α-silicon nitride [P31c], Y_Si, Wyckoff position 6c, coordinated by 4 N at an average distance of 1.74 Å by DD-RSH-CAM -> distance from the Y atom to its nearest neighbour, N (charge -3) 2.10 Å, displacement of the Y atom from the lattice site (charge -3) 0.25 Å